Computed values

Formula; Space group; System; Method; Remark; ΔHf [eV atom⁻¹]
YAsS4; P-1; sheet, layer number N = 1; PET-OMAD-S+D3(BJ) (machine-learned potential); -; -0.89
BaBi2O4; C2/m; -; PBEsol+D3; doubtful: it includes the strain energy of another functional's geometry; -1.77